Simulation summary

monoclinic SnPbMg2Se4 (P2/m) was studied in DFT (PBEsol), where its hole mass (harmonic mean over directions) equals 0.225 m_e, its shear modulus (Hill average) equals 30.39 GPa, its Young's modulus (Hill average) equals 77.89 GPa, its Poisson's ratio (Hill average) equals 0.281 and its longitudinal speed of sound in a polycrystal equals 4.091 km/s.
BaSI (Immm) was studied in TPSS (remark: doubtful), where its hole mass (harmonic mean over directions) equals 3.812 m_e.
Within DFT (PBEsol), orthorhombic CuBSSe (I212121) is found to have a hole mass (harmonic mean over directions) of 0.606 m_e, a shear modulus (Hill average) of 57.99 GPa, a Young's modulus (Hill average) of 148.7 GPa, a Poisson's ratio (Hill average) of 0.282, a longitudinal speed of sound in a polycrystal of 6.112 km/s and a transverse speed of sound in a polycrystal of 3.369 km/s.
Within DFT (PBEsol), rhombohedral potassium azide (KN3) (R-3m) is found to have a hole mass (harmonic mean over directions) of 2.176 m_e, a shear modulus (Hill average) of 4.39 GPa, a Young's modulus (Hill average) of 12.21 GPa, an elastic constant C11 of 22.28 GPa and an elastic constant C12 of 10.64 GPa.
tetragonal AgRbCsCl7 (I-4m2) was studied in DFT (LDA) (remark: doubtful), where its hole mass (harmonic mean over directions) equals 0.911 m_e.
rhombohedral NbTaLi2Se6 (R3) was studied in LAK, where its hole mass (harmonic mean over directions) equals 1.514 m_e.
Within AM05, Cs2SnCl5I (I4mm) is found to have a hole mass (harmonic mean over directions) of 1.138 m_e.
Within r²SCAN+rVV10, cubic TlKGeCl6 (F-43m) (remark: doubtful) is found to have a hole mass (harmonic mean over directions) of 1.395 m_e.
NaLaBi2O6 (R3) was studied in DFT (PBEsol), where its hole mass (harmonic mean over directions) equals 1.172 m_e, its shear modulus (Hill average) equals 40.14 GPa, its Young's modulus (Hill average) equals 105.5 GPa, its elastic constant C11 equals 176.9 GPa and its elastic constant C12 equals 90.09 GPa.
monoclinic Cd2Si2As3N (C2) was studied in hybrid DFT (HSE06) (remark: doubtful), where its hole mass (harmonic mean over directions) equals 0.562 m_e.
Within rev-vdW-DF2, cubic VLi3Te4 (P-43m) is found to have a hole mass (harmonic mean over directions) of 1.020 m_e, a shear modulus (Hill average) of 3.38 GPa, a Young's modulus (Hill average) of 9.07 GPa, an elastic constant C11 of 22.51 GPa and an elastic constant C12 of 3.25 GPa.
Sc2O2S (Immm) was studied in BLYP, where its hole mass (harmonic mean over directions) equals 1.667 m_e.
Within DFT (PBEsol), rhombohedral In2C3N6 (R32) is found to have a hole mass (harmonic mean over directions) of 1.600 m_e, a shear modulus (Hill average) of 27.70 GPa, a Young's modulus (Hill average) of 75.51 GPa, an elastic constant C11 of 100.9 GPa, an elastic constant C12 of 53.60 GPa and an elastic constant C13 of 82.77 GPa.
CsYTlInI6 (R3) was studied in DFT (LDA), where its hole mass (harmonic mean over directions) equals 0.889 m_e.
Within DFT (r2SCAN), rhombohedral B7As2Sb5 (R3m) is found to have a hole mass (harmonic mean over directions) of 0.213 m_e.
MgCu2SiS4 (I-42m) was studied in DFT (PBEsol), where its hole mass (harmonic mean over directions) equals 0.615 m_e, its shear modulus (Hill average) equals 30.14 GPa, its Young's modulus (Hill average) equals 80.77 GPa, its elastic constant C11 equals 113.7 GPa and its elastic constant C12 equals 76.90 GPa.
monoclinic ThLi2K2O4 (C2/m) was studied in DFT (r2SCAN) (remark: doubtful), where its hole mass (harmonic mean over directions) equals 4.985 m_e.
tetragonal In2ScYN4 (P4mm) was studied in DFT (LDA) (remark: doubtful), where its hole mass (harmonic mean over directions) equals 0.740 m_e.
Within r²SCAN+rVV10, trigonal GeBi4STe6 (P-3m1) is found to have a hole mass (harmonic mean over directions) of 0.187 m_e.
tetragonal Rb2AsF5 (I4mm) was studied in DFT (PBEsol) (remark: doubtful), where its hole mass (harmonic mean over directions) equals 6.370 m_e.
CaLi2S2 (P-3m1) was studied in mBEEF, where its hole mass (harmonic mean over directions) equals 0.713 m_e.
Within DFT (r2SCAN), trigonal ZnHg2Mg3S6 (P3m1) is found to have a hole mass (harmonic mean over directions) of 0.447 m_e.
rhombohedral RhAg2RbF6 (R-3) was studied in DFT (PBEsol) (remark: doubtful), where its hole mass (harmonic mean over directions) equals 8.714 m_e.
trigonal RhAgCs2H6 (P-3m1) was studied in DFT (r2SCAN), where its hole mass (harmonic mean over directions) equals 1.768 m_e.
monoclinic Al2Ge2O7 (C2/m) was studied in MGGAC (remark: doubtful), where its hole mass (harmonic mean over directions) equals 1.800 m_e.
rhombohedral Sr2AsCl (R-3m) was studied in BEEF-vdW, where its hole mass (harmonic mean over directions) equals 0.690 m_e, its shear modulus (Hill average) equals 16.69 GPa, its Young's modulus (Hill average) equals 41.58 GPa, its elastic constant C11 equals 58.55 GPa and its elastic constant C12 equals 17.77 GPa.
tetragonal Ca2BaPAs (P4mm) was studied in DFT (PBEsol) (remark: doubtful), where its hole mass (harmonic mean over directions) equals 0.488 m_e.
orthorhombic Hf2SnSiO8 (Immm) was studied in DFT (r2SCAN), where its hole mass (harmonic mean over directions) equals 1.598 m_e, its shear modulus (Hill average) equals 110.9 GPa, its Young's modulus (Hill average) equals 287.5 GPa, its Poisson's ratio (Hill average) equals 0.297 and its longitudinal speed of sound in a polycrystal equals 6.988 km/s.
rhombohedral rubidium tantalate (RbTaO3) (R-3) was studied in revTPSS, where its hole mass (harmonic mean over directions) equals 1.710 m_e.
Within DFT (PBEsol), AlGaAs2O8 (I-4m2) is found to have a hole mass (harmonic mean over directions) of 1.812 m_e and a highest zone-centre vibration of the computed cell of 900.6 cm⁻¹.
rhombohedral HfSc2MgO6 (R3) was studied in MGGAC (remark: doubtful), where its hole mass (harmonic mean over directions) equals 5.204 m_e.
Within DFT (PBEsol), hexagonal Nb2LiNaO4 (P-6m2) (m/n superlattice, m = 2, n = 2) is found to have a hole mass (harmonic mean over directions) of 0.636 m_e, a shear modulus (Hill average) of 107.5 GPa, a Young's modulus (Hill average) of 264.2 GPa, a Poisson's ratio (Hill average) of 0.228, a longitudinal speed of sound in a polycrystal of 7.292 km/s and a transverse speed of sound in a polycrystal of 4.326 km/s.